Calculated properties

BN (F$\bar{4}$3m, No. 216), slip by 1/2[1$\bar{1}$0] on the (111) plane, in the shuffle set, under 3% tensile strain along the plane's normal, counting the work against that constant stress | r2SCAN (remark: not checked against measurements; the crystal is soft or unstable, so it depends on the cell's height) | γ$_{usf}$ with in-plane atomic positions held fixed and relaxation along the plane normal 6402 mJ/m² | position of the unstable stacking fault as a fraction of the slip vector (normal relaxation only) 0.5 | peak restoring shear stress from the GSFE curve, normal-only relaxation 83.39 GPa
BAs (F$\bar{4}$3m, No. 216), slip by 1/6[11$\bar{2}$] on the (111) plane, in the glide set, with 2×10²⁰ free holes per cm³ | HSE06 on r2SCAN geometries (remark: not checked against measurements) | γ$_{usf}$ with in-plane atomic positions held fixed and relaxation along the plane normal 2515 mJ/m² | generalised stacking fault energy at complete slip, with relaxation restricted to the normal direction 51.8 mJ/m²